compound  space group  case  theory  remark  spin-resolved residual resistivity for spin aligned with the starting magnetization [μΩ cm]  residual resistivity ρ_↓ of the spin channel antiparallel to the initial magnetic moments [μΩ cm]
Mo  Im$\bar{3}$m  randomly distributed substitutional Mn on Mo sites, 3.0 for every 100 sites of the host lattice, starting from ferromagnetic order, stationary atoms, mean over transport directions  LDA + Kubo-Greenwood on PBEsol geometries  the extrapolation to zero broadening is over 20% unsure; functionals differ widely on it  24  1.5